First-principles data

With PBEsol, we obtain for a (100)-oriented film of Ru4Ir4Co (about 8 Å thick (on the ordered crystal's own axes)) a density of states within about 0.2 eV of the Fermi energy of 1.363 states/eV per atom, an electron spin polarization in an energy window around E_F of -7.45 % and a maximum atom-resolved spin moment of 0.987 μB.